First-principles data

* Nb_Ta in a-Ta$_{39}$Al$_{14}$N$_{47}$, mean over sites: RPBE on r2SCAN geometries (remark: not checked against measurements; a learned potential made the glass; sites were chosen for an easy hop of the host's atom) binding energy to a neighbouring Ta vacancy (positive if they attract) -0.12 eV, barrier to hop into a neighbouring Ta vacancy 1.36 eV, activation energy of the vacancy hop relative to Ta's own (barrier difference less binding) 0.04 eV
* La_Ta in a-Ta$_{40}$W$_{35}$Si$_{25}$, mean over sites: PBEsol on r2SCAN geometries (remark: not checked against measurements; a learned potential made the glass; only 1 site gave a value; sites were chosen for an easy hop of the host's atom) binding energy to a neighbouring Ta vacancy (positive if they attract) 1.74 eV
* Nb_Ta in a-Ta$_{40}$W$_{35}$Si$_{25}$, mean over sites: RPBE on r2SCAN geometries (remark: not checked against measurements; a learned potential made the glass; only 2 sites gave a value; sites were chosen for an easy hop of the host's atom) binding energy to a neighbouring Ta vacancy (positive if they attract) 0.04 eV, barrier to hop into a neighbouring Ta vacancy 0.78 eV, activation energy of the vacancy hop relative to Ta's own (barrier difference less binding) -0.10 eV
* V substituting for Ta in amorphous Ta$_2$N, mean over sites: r2SCAN meta-GGA (remark: not checked against measurements; a learned potential made the glass; sites were chosen for an easy hop of the host's atom) binding energy to a neighbouring Ta vacancy (positive if they attract) -0.04 eV, barrier to hop into a neighbouring Ta vacancy 0.53 eV, activation energy of the vacancy hop relative to Ta's own (barrier difference less binding) -0.10 eV